compound & space group & system & measured & theory & remark & result \\
\hline
boron nitride & - & atomically thin sheet, +2.4% in-plane biaxial strain & - & HSE06 & - & conduction band minimum below the vacuum level 0.98 eV \\
Cd4As2Se & P-6m2 & - & - & MACE-MPA-0 (machine-learned potential) & - & elastic stiffness constant C$_{44}$ 7.58 GPa; Poisson's ratio (Hill) 0.368; longitudinal acoustic velocity (polycrystalline average) 3.211 km/s; polycrystalline transverse sound velocity 1.466 km/s; θ$_{D}$^el 156.4 K \\
AlCu$_{2}$GaO$_{4}$ & No. 164 & -0.5% [11$\bar{2}$0] uniaxial strain & - & PBE0 & - & computed E$_{g}$^dir 4.620 eV \\
WO3 & Pm-3m & - & WO3 (γ, monoclinic I): band gap = 2.6 eV (298 K) & LDA & - & computed band gap 0.51 eV \\
zinc-blende aluminium phosphide & - & same cell size and shape as GaP & unstrained AlP (cubic, F-43m): band gap = 2.4 eV (298 K) & PBE0 & - & computed band gap 3.04 eV \\
Mg$_{5}$O$_{6}$Zn & No. 10 & -2.4% [001] uniaxial strain & - & SevenNet-l3i5 (machine-learned potential) & - & average volume per atom 9.6 Å^3/atom \\
indium monosulfide & - & atomically thin sheet & - & LDA & without LO-TO splitting & highest phonon wavenumber at q = 0 (without LO–TO splitting) 300 cm⁻¹ \\
Ge3Si5C5Sn3 & R3m & +4.5% biaxial strain in the (0001) plane, other dimensions held & - & PET-OMat-S (machine-learned potential) & - & E(ε) − E(0) 44.05 meV/atom; direction-averaged in-plane stress σ$_{ip}$ (positive for tension) 8.643 GPa \\
Li$_{2}$NbO$_{6}$Ta & No. 146 & biaxially strained by +1% in the (0001) plane & - & PBE & doubtful & electron band mass 1.40 m0 \\
Ba3Ti2SnO9 & Cmmm & +2.4% uniaxial strain along [100] & - & PBE & - & average volume per atom 13.7 Å^3/atom \\
Mg$_{3}$O$_{8}$Zn$_{5}$ & No. 156 & biaxially strained by +1% in the (11$\bar{2}$0) plane & - & rigid-ion Morse (force field) & - & E(ε) − E(0) 1.078 meV/atom; direction-averaged in-plane stress σ$_{ip}$ (positive for tension) 1.504 GPa \\
AlInN$_{2}$ & No. 115 & same cell size and shape as GaAlN$_{2}$ & - & PBEsol & - & mean nearest-neighbor separation 1.873 Å; ⟨d⟩ from the In site to its 4 NNs 2.037 Å \\
Ag2PNS4 & Cm & +1.6% biaxial strain in the (001) plane & - & PBE+D3(BJ) & - & lattice parameter along the a axis 9.506 Å; lattice constant b 3.543 Å; c-axis length 8.966 Å; ρ$_{calc}$ 4.290 g/cm³; mean nearest-neighbor separation 2.026 Å; shortest N–neighbor distance in the first coordination shell 1.640 Å \\
NaCuTiN2 & P-4m2 & - & - & GW (G0W0@LDA) & - & computed band gap 1.71 eV \\
BST50 & No. 8 & +1.8% shear deformation between [100] and [010] & - & MACE-MPA-0 (machine-learned potential) & - & E(ε) − E(0) 0.282 meV/atom; shear stress component 0.366 GPa \\
yttrium orthoaluminate & No. 148 & - & YAlO3 (Pnma): static permittivity = 16 (300 K, at 10 GHz) & LDA & - & low-frequency dielectric constant 14.7 \\
C$_{3}$PbSi$_{2}$ & No. 156 & pressure: 3 GPa & - & PET-OMat-S (machine-learned potential) & without LO-TO splitting & highest phonon wavenumber at q = 0 (without LO–TO splitting) 869 cm⁻¹ \\
Ti2CrC2N & I4mm & - & - & PBEsol & - & near-Fermi-level density of states (DOS, window half-width ≈ 0.2 eV) 0.546 states/eV per atom; electron spin polarization in an energy window around E$_{F}$ 25.11 %; maximum spin magnetic moment on a single atom 1.301 μB \\
copper gallium oxide & No. 107 & pressure: 8 GPa & CuGaO2 (R-3m) at ambient pressure: density = 6.034 g/cm³ (X-ray) & r2SCAN+D3(BJ) & - & lattice parameter along the a axis 3.850 Å; c-axis length 6.132 Å; ρ$_{calc}$ 6.038 g/cm³; mean nearest-neighbor separation 1.950 Å \\
Ge$_{3}$Pt$_{4}$Si & No. 6 & - & - & r2SCAN & - & formation energy per atom -0.53 eV per atom \\
AgCdN & P-6m2 & - & - & r2SCAN+D3(BJ) & - & near-Fermi-level density of states (DOS, window half-width ≈ 0.2 eV) 0.060 states/eV per atom \\
KLaO$_{6}$RuSn & No. 216 & - & - & vdW-DF-cx & doubtful: it includes the strain energy of another functional's geometry & formation energy per atom -1.97 eV per atom \\
In$_{3}$O$_{6}$Sc & No. 148 & - & - & SevenNet-l3i5+D3(BJ) (machine-learned potential) & - & Hill-averaged shear modulus G$_{H}$ 62.97 GPa; Young's modulus (Voigt–Reuss–Hill average) 167.1 GPa; largest normal-mode wavenumber at the simulation cell's Brillouin-zone center 601.4 cm⁻¹; relative energy E$_{rel}$ (reference: R3 ordering) -1.418 meV/atom; Poisson's ratio (Hill) 0.327; longitudinal acoustic velocity (polycrystalline average) 6.215 km/s \\
Al2CS & R-3m & -0.5% uniaxial strain along [1-100] & - & PBE & - & mean transverse strain ε$_{trans}$ 0.071 % \\